First-principles data

r2SCAN+rVV10 predicts that Pt2SbS6 in C2/m has a mean interband ε2 from 800 to 2500 nm of 4.1.
r2SCAN gives GaIr2Ni8 in C2/m an electrons per atom (filled shells, Ga 4p) of 2.7 and a band centre from the Fermi level (filled shells, Ga 4p) of -4.34 eV.
r2SCAN+rVV10 predicts that Li3IBr2 in Imm2 has a nearest neighbours (Li–Br) of 2.52 Å and a nearest neighbours (Li–I) of 2.72 Å.
r2SCAN gives CuGePSe in R3m an elastic constant (C11) of 116 GPa, an elastic constant (C12) of 58.8 GPa, an elastic constant (C13) of 48.3 GPa, an elastic constant (C33) of 160 GPa, an elastic constant (C44) of 39.0 GPa and an elastic constant (C14) of -9.7 GPa.
r2SCAN predicts that MgTi6S12 in C2/m has a colour CIELAB (L*) of 66, a colour CIELAB (a*) of -1, a colour CIELAB (b*) of 15 and a colour CIELAB (C*) of 15.
r2SCAN+rVV10 gives YbNa3Br6 in C2 a sizes of spin moments (with spin-orbit coupling, Yb) of 0.75 μB.
r2SCAN+rVV10 predicts that Ba2SiS4 in P21/m has a mean electron effective mass of 1.00 electron masses.
r2SCAN gives Sn2AuRh2 in P4/mbm a nearest neighbours (Rh–Sn) of 2.65 Å and a nearest neighbours (Rh–Au) of 2.88 Å.